First-principles data

Stillinger-Weber (force field) gives Zn<sub>2</sub>Hg<sub>2</sub>S<sub>3</sub>Se (space group Cm) a bulk modulus of 72 GPa.

DFT-PBEsol gives Cu<sub>2</sub>LaP<sub>2</sub> (space group I4/mmm) a bulk modulus of 110 GPa.

DFT-PBEsol predicts that Zn<sub>2</sub>Cu<sub>2</sub>Au<sub>2</sub>Pd (space group C2/m) has a bulk modulus of 157 GPa.

DFT-PBEsol predicts that RhNaF6 (space group Fm-3m, #225) has a bulk modulus of 20 GPa.

DFT-PBEsol predicts that Ni<sub>3</sub>Pd<sub>4</sub>TiGe<sub>4</sub> (space group P-42m) has a bulk modulus of 167 GPa.

PET-OMat-S (machine-learned potential) predicts that NbCo2Ni2Ag (space group Imm2) has a bulk modulus of 179 GPa.

DFT-PBEsol predicts that FrZnI3 (space group Cmc21) has a bulk modulus of 8 GPa.

PET-OMat-S (machine-learned potential) gives In<sub>2</sub>AlCu<sub>3</sub>Y<sub>3</sub> (space group Amm2) a bulk modulus of 76 GPa.